First-principles data

F on O's site in amorphous In-Ga-Zn oxide (In:Ga:Zn = 1:1:4)
functional: hybrid DFT (HSE06)
remark: a learned potential made the glass; not checked against measurements; a lower hop is often missed; one hop doesn't show how mobile it is
site-to-site σ of the lowest single-hop barrier, F moving in charge state +1: 0.65 eV